First-principles data

Sr5OS4 (I4, tetragonal), CB electrons by r2SCAN + spin-orbit coupling → thermopower at room temperature for a doping level of 1e+18 cm⁻³ -515 uV/K, thermopower at room temperature for a doping level of 1e+19 cm⁻³ -319 uV/K, thermopower at room temperature for a doping level of 1e+20 cm⁻³ -140 uV/K, thermopower at room temperature for a doping level of 1e+21 cm⁻³ -27 uV/K